gaseous Zr(MeCp), name: (methylcyclopentadienyl)zirconium by ωB97M-V//ωB97X-D3(BJ) (remark: not checked against measurements; a ground state's spin is unsure) => vertical IE 5.24 eV, adiabatic ionisation energy 5.24 eV
TaN (22$\bar{4}$3) twin boundary (WC type) by r²SCAN (remark: not checked against measurements) => grain-boundary energy γ$_{GB}$ 3.345 J/m2, interfacial excess volume per unit area 0.80 Å
4H-SiC (P63mc) with P on 1.56% of the Si sites (7.6×10²⁰ cm⁻³), periodic array of neutral dopants, site beside 4 C (quasi-cubic), at the undoped r2SCAN lattice, site symmetry 3m, no spin-orbit coupling by HSE06 on r2SCAN geometries (remark: this method missed its lab check; another form is close in energy, and other methods may prefer it) => theoretical band-gap change ΔE$_{g}$ for jellium electron doping of the pure host to the same carrier concentration -0.026 eV, optical effective mass for the same electron doping modelled by a uniform neutralising background instead of dopants 0.408 mₑ, unscreened free-carrier plasma energy of the undoped crystal with as many electrons and a uniform neutralising background 1.60 eV
CuAu-type GaInAs$_{2}$, H interstitial, atomically ordered alloy, minimum-energy site along the migration pathway by r²SCAN (remark: a rival form or path lies close; not checked against measurements) => minimum eigenvalue of the elastic dipole tensor P(q = +1), electron chemical potential at the VBM (positive for a defect that expands the host) 3.2 eV, middle principal elastic dipole moment at charge +1, Fermi level at VBM (sign convention: positive expands the crystal) 5.1 eV, most positive principal value of the elastic dipole tensor for charge state +1, Fermi level pinned at the VBM (positive for an expansive defect) 9.3 eV
gas-phase reaction CH3C(CH3)NH → CH3CNH + CH3 by ωB97M(2)//PBE0-D3(BJ) => molar enthalpy of reaction at 298 K 375.4 kJ/mol
Ga (Cmcm, orthorhombic), single-crystalline, (100) top surface, I ∥ [001], specularity parameter p = 0 at all surfaces by r2SCAN + a Boltzmann size-effect model (remark: not checked against measurements; the lattice has imaginary phonons at 295 K in one or more functionals) => electrical resistivity at T = 295 K for a square cross-section interconnect line with 5 nm width 19.2 μΩ cm, electrical resistivity at T = 295 K for a square cross-section interconnect line with 10 nm width 13.3 μΩ cm, electrical resistivity at T = 295 K for a square cross-section interconnect line with 20 nm width 10.3 μΩ cm
formation of neutral [Ba(HO$_{2}$)(OH)(H$_{2}$O)$_{6}$] plus H$_{2}$O and H⁺ from the [Ba(HO$_{2}$)(H$_{2}$O)$_{8}$]⁺ cation in water, ligand, in any protonation state: peroxide by LC-ωPBE-D3(BJ)/SMD//B3LYP-D4 with no outer waters and a literature proton hydration energy (remark: the same calculation in ωB97M-V/SMD missed its lab check; the method's mean absolute error on like measurements is 4.1 log units) => pK_a at 25 °C 16.9
isolated Sr atom on suspended graphene with a 555-777 reconstructed double vacancy, saddle-point geometry for through-sheet diffusion by r2SCAN+rVV10 => out-of-plane distance from the centre plane of the sheet 0.10 Å, Bader charge of Sr 1.45 e, Hirshfeld moment on Sr 0.06 μ_B, spin moment of the whole cell (N↑ − N↓) 0 μ_B, shortest Sr–C interatomic distance 2.22 Å, E$_{def}$(sheet) 11.06 eV
Ir (Fm$\bar{3}$m, cubic), free-standing 1.09 nm thick (110) film, slab of 8 atomic layers, ordered F adlayer (9.5 atoms/nm²) on the top surface by PBEsol on rescaled r2SCAN geometries (remark: this method missed its lab check on elements' work functions) => average work function of the top and bottom surfaces 6.17 eV
Be-doped wurtzite ZnO with Be on 8.33% of cation sites, relaxed lattice parameters and positions (zero stress), one Zn$_{44}$Be$_{4}$O$_{48}$ SQS, no configurational averaging by r2SCAN+rVV10 (remark: this method missed its lab check) => ion-clamped dielectric constant perpendicular to c 4.18, high-frequency dielectric constant parallel to the c axis 4.25
hydrolytic Si–Si cleavage by solvent water at a SiH(OH)-Si edge position of the H-passivated Si10 cage mimicking Si(100), pure water, 3 explicit water molecules added, direct reaction, no adduct formed by ωB97M-V/C-PCM//B3LYP-D4 (remark: this method missed its lab check) => free energy of the pre-reaction complex with respect to the isolated reactants at 25 °C 15.9 kJ/mol, Gibbs energy of the first transition state relative to the separated reactants (Si-O forms, Si-Si breaks and 2 H transfers, 25 °C) 86.2 kJ/mol, Gibbs energy with respect to the infinitely separated reactants of the intermediate with the bond cleaved and a new group attached to the centre at 25 °C 80.0 kJ/mol, Gibbs energy ΔG at 25 °C of transition state 2 (2 hydrogen transfers) referenced to infinitely separated reactants 86.3 kJ/mol, Gibbs free energy of the product complex relative to the separated reactants at 25 °C -59.6 kJ/mol
Ru(0001)-(1×1)-H with H in all fcc hollows, C atom (in C6H19N2Si, which has no bond to the surface; bonded to 3 H and N; C-N 1.46 Å) of reacted SiMe2(NMe2)2 (turned into C6H19N2Si (with H from the slab, with no bond to the surface)), adsorbed at an areal density of 0.99/nm² by r2SCAN ΔSCF on r2SCAN+rVV10 geometries (remark: not checked against measurements; other products may be lower; the hole is probably overscreened in this small cell; a charge-transfer final state, so the main line may lie higher) => vacuum-referenced C 1s binding-energy shift (work function of the adsorbate-free surface added) vs. gas-phase SiMe2(NMe2)2 (C bonded to 3 H and N) 0.63 eV, final-state (screening) part of the C 1s shift (relative to C bonded to 3 H and N in gaseous SiMe2(NMe2)2, after adding the adsorbate-free surface's work function) -1.43 eV
α-quartz SiO$_{2}$, Cr incorporated on the Si sublattice, charge -2, spin 2, about C2 symmetry, nucleus: Cr with 4 O at 1.97 to 1.98 Å, part of the defect and with the most spin by DD-PBE0 on HSE06 geometries => net unpaired spin inside the atomic Voronoi polyhedron 3.713 electrons
magnesium-doped tetragonal ZrO$_{2}$ (space group P42/nmc) with Mg on 3.12% of its cation sites and compensating vacancies on 1.56% of its O sites, lattice-matched to the polar phase's (001) plane under 0% biaxial strain, own minimum-energy orientation, cation disorder from a single Zr$_{31}$MgO$_{63}$ SQS by r2SCAN+rVV10 (remark: this method missed its lab check) => relative energy with respect to the ferroelectric Pca2_1 film 22.3 meV per formula unit
an isolated pair of neutral Mn and Xe atoms, lowest electronic state found, head-on collision, by centre-of-mass energy by scalar-relativistic CCSD(T) (remark: not checked against measurements) => internuclear separation at closest approach for E = 1000 eV 0.621 Å
IrAl$_{3}$ (P6$_{3}$/mmc, hexagonal), randomly placed Ir vacancies, concentration 25% on the iridium sublattice, 6.2 per 100 sites overall, frozen ions, orientationally averaged by r2SCAN + Kubo-Greenwood on PBEsol geometries (remark: not checked against measurements; the perfect host distorts too; many defects may have changed form on relaxing) => residual resistivity ρ$_{0}$ 185 μΩ cm, residual electrical resistivity normalized by defect concentration 30 μΩ cm per % of sites
C$_{2}$H$_{4}$(ads) on Al$_{3}$Ti(110) with Al termination by rev-vdW-DF2 => zero-point energy change on adsorption (ΔZPE) 0.01 eV, Bader charge on the adsorbate (net) -1.44 e, adsorption-induced work function change at a coverage of one adsorbate per 1.4 nm² -0.02 eV, largest harmonic frequency of the adsorbed species 2961 cm⁻¹
reaction HCl* → Cl* + H* on Si-terminated tetragonal MoSi2(112) precovered with 3.2 Cl per nm², in-plane cell area 1.24 nm² by harmonic transition-state theory on optB88-vdW//rev-vdW-DF2 (remark: the same calculation in rev-vdW-DF2 missed its lab check on clean surfaces' barriers) => decadic logarithm of the forward rate coefficient in s⁻¹ at 200 °C 9.0, decadic logarithm of the forward rate coefficient in s⁻¹ at 300 °C 9.7, decadic logarithm of the forward rate coefficient in s⁻¹ at 400 °C 10.1, log10 of the backward rate constant in site⁻¹ s⁻¹ at 300 °C and unit coverages -0.3
AlMe2(OiPr) adsorbed on bare α-Al2O3(0001), molecular adsorption, coverage 0.73 nm⁻² by r2SCAN+rVV10 (remark: at best metastable, as a reacted form is lower in r2SCAN+rVV10) => shortest bond from adsorbate C to surface Al 2.12 Å, shortest bond from adsorbate Al to surface O 1.90 Å, shortest bond from adsorbate O to surface Al 1.85 Å, largest change in Al-C bond length on adsorption 0.304 Å, largest change in Al-O bond length on adsorption 0.216 Å, largest change in C-O bond length on adsorption 0.025 Å
Lu-doped wurtzite Al$_{0.67}$Sc$_{0.33}$N with Lu on 12.5% of cation sites, zero external stress, single Al$_{26}$Sc$_{16}$Lu$_{6}$N$_{48}$ SQS cell, concerted ferroelectric switching via layered hexagonal geometry by HSE06 on r2SCAN+rVV10 geometries (remark: not checked against measurements) => polarization reversal barrier 72.9 meV per formula unit
Al(CH$_{3}$)$_{3}$* + TaF$_{5}$* → Al(CH$_{3}$)$_{3}$F* + TaF$_{4}$* on Al$_{3}$Ta(110) (Al termination) by harmonic transition-state theory on rev-vdW-DF2 (remark: this method missed its lab check on barriers; further bonds break past the saddle) => base-10 logarithm of the per-site forward rate constant in s⁻¹ at 200 °C and unit coverages -4.5, base-10 logarithm of the per-site forward rate constant in s⁻¹ at 300 °C and unit coverages -1.2, base-10 logarithm of the per-site forward rate constant in s⁻¹ at 400 °C and unit coverages 1.1, log10 of the backward rate constant in site⁻¹ s⁻¹ at 300 °C and unit coverages -4.6
the gas-phase ion-pair formation e⁻ + AlH3(thf) → AlH3⁻ + THF⁺ + e⁻, thf: tetrahydrofuran by PBE0-D3(BJ)//ωB97X-D3(BJ) (remark: not checked against measurements) => thermochemical threshold E$_{th}$(0 K) 9.60 eV
fcc Ir(110) surface covered by a thin SiO$_{2}$ layer quenched from the melt, layer loading 38 atoms per square nanometre, mean of 2 model structures, 125 Å² cell in plane by LAK + Boltzmann transport (remark: the same calculation in r2SCAN missed its lab check; a learned potential made the layer) => complement of the specularity parameter, 1 - p (0 for specular scattering) 0.803, resistivity increase due to surface scattering times film thickness, per surface, for thick films, averaged over the direction of current flow 5.69 μΩ cm nm, resistivity size-effect coefficient per surface, Δρ × t, thick-film limit, transport along [1$\bar{1}$0] 4.52 μΩ cm nm, resistivity size-effect coefficient per surface, Δρ × t, thick-film limit, transport along [001] 6.86 μΩ cm nm
Ge(GeH$_{3}$)F$_{2}$–GeH$_{3}$ in an aqueous environment, reactant, before attack at the bond written as a dash by ωB97M-V/SMD//B3LYP-D4 => Wiberg bond index (WBI) for the Ge-Ge bond to the departing group 0.93, q$_{IAO}$(central Ge) 1.03 e, net atomic charge of the leaving Ge from IAO population analysis 0.29 e, HOMO energy level (E$_{HOMO}$) -9.364 eV, E(LUMO) (may correspond to a diffuse state) 0.844 eV